| crystal | symmetry | method | calculated smallest valence-to-conduction band gap at the same k-point [eV] |
|---|---|---|---|
| MgZnSi2O6 | R3 | HSE06@PBE | 6.763 |